Computed values

Ca2YGa6 (space group P6/mmm), (10-10) surface, 19.0 Å film by DFT-HSE06 -> work function 4.16 eV